Calculated properties

crystal, case, functional, remark, result
monoclinic (P21/c) ZrO2 with Al on 3.12% of the cation sites and F on 1.56% of the anion sites, "stress-free, one quasi-random Zr31AlO63F cell", DFT-LDA, not checked against measurements, ε_∞ (mean) 5.21
HfCp2 adsorbed on Si-terminated HfSi(210) (axes b < c < a), -, rev-vdW-DF2, -, "shortest interfacial Hf–Si bond, adsorbate Hf to surface Si 2.79 Å; shortest adsorbate-surface Hf-Hf bond length 3.37 Å; shortest interfacial C–Hf bond, adsorbate C to surface Hf 2.53 Å; shortest interfacial H–Hf bond, adsorbate H to surface Hf 2.17 Å; longest intra-adsorbate Hf-C bond length 2.60 Å; d_max(C-C) within the adsorbate 1.44 Å"
gaseous HfH(CH3O)3, -, ωB97X-D3(BJ), -, dipole moment μ 2.86 D
CH3N(C)CH2CH2N(CH2)CH3* dissociation to CH3N(C)CH2CH2N(CH)CH3* + H* on the NiAl(110) surface exposing both Al and Ni, -, r2SCAN+rVV10//rev-vdW-DF2, the same calculation in rev-vdW-DF2 missed its lab check, forward activation barrier from the adsorbed reactant 0.71 eV